Zr2Cu2As3 in R-3m, rhombohedral, (01-15) surface plane by r2SCAN meta-GGA -> surface energy γ 0.56 J/m²
ZnIn2SnP4 in I-42m, tetragonal, (103) surface plane by r2SCAN meta-GGA -> surface energy γ 0.85 J/m²